SrO-ended tetragonal SrTiO3(001) after HCl adsorption at 7.4 per nm² on the bare surface, periodic surface cell, 1.21 nm² in area
functional: r2SCAN+rVV10
remark: a rebuilt layer, which a real surface needn't reach; from a provisional projection
back-bond strength as mean ICOHP before modification, Sr–O bonds that stay intact at surface Sr bonding to 2 added Cl: -0.62 eV
back-bond strength as mean ICOHP after modification, intact Sr–O bonds of surface Sr bonded to 2 added Cl: -0.63 eV